NiY2Zn7 in P-4m2, neutral Zn_i, 30-atom simulation cell / HSE06 / electronic density of states near the Fermi level (within about 0.4 eV) 0.431 states/eV per atom
HfZrTiNi4As3P in Pm / r2SCAN (remark: doubtful: the average over energy may be far from the value at the Fermi level itself, and can even change the other way) / electronic density of states near the Fermi level (within about 0.4 eV) 0.369 states/eV per atom
CGeTi2 in R-3m, Mo_Ti, 1 out of 14 / PBEsol / electronic density of states near the Fermi level (within about 0.4 eV) 0.536 states/eV per atom
As2La2O2PdZn in P-4m2 / HSE06 / electronic density of states near the Fermi level (within about 0.4 eV) 0.314 states/eV per atom
FeRh4Co in Pmmm, neutral Fe-on-Rh antisite (next to 4 Fe and 8 Rh), 48-atom cell / r2SCAN / electronic density of states near the Fermi level (within about 0.4 eV) 1.066 states/eV per atom / DOS spin polarization near EF -2.71 % / total magnetic moment per cell 9.59 μB / max. atomic spin moment ms 3.261 μB
Cu3SiTe4 in I-42m, Co_Cu (site 2 of 2), 1 out of 12 / PBEsol / electronic density of states near the Fermi level (within about 0.4 eV) 0.425 states/eV per atom / DOS spin polarization near EF -1.42 % / total magnetic moment per cell 1.854 μB / max. atomic spin moment ms 1.477 μB
AgIrPt6 in P4/mmm / HSE03 / electronic density of states near the Fermi level (within about 0.4 eV) 0.960 states/eV per atom
Au2Ca6Cu10Ga9Mg3 in P2, pair in the far arrangement / AM05 / electronic density of states near the Fermi level (within about 0.4 eV) 0.457 states/eV per atom
NbRu6Ti5 in Immm, neutral N_i, 24-atom simulation cell / HISS / electronic density of states near the Fermi level (within about 0.4 eV) 0.190 states/eV per atom
Ba4PtPd2 in I-42d, Au substituting for Pt, 1 in 4 / vdW-DF-cx / electronic density of states near the Fermi level (within about 0.4 eV) 0.516 states/eV per atom
AsP2Pd3Sr2 in Immm / r2SCAN+SOC / electronic density of states near the Fermi level (within about 0.4 eV) 0.362 states/eV per atom
AgHfPd2 in P4/mmm / HSE06 / electronic density of states near the Fermi level (within about 0.4 eV) 0.270 states/eV per atom
As3Rh6SiSr in P-6m2, neutral Si_As, 33-atom simulation cell / r2SCAN / electronic density of states near the Fermi level (within about 0.4 eV) 0.419 states/eV per atom
InNi3 in Pm-3m, W_In, 1 out of 8 / PBEsol / electronic density of states near the Fermi level (within about 0.4 eV) 1.083 states/eV per atom / DOS spin polarization near EF -11.56 % / total magnetic moment per cell 2.22 μB / max. atomic spin moment ms 0.108 μB
Ba2Nb5O9 in P4/mmm, W_Nb (5-fold site), 1 out of 10 / HISS (remark: doubtful) / electronic density of states near the Fermi level (within about 0.4 eV) 0.114 states/eV per atom
MgRh5Y4 in P4/mmm, Ti_Y (14-fold site), 1 out of 16 / r2SCAN+SOC / electronic density of states near the Fermi level (within about 0.4 eV) 0.418 states/eV per atom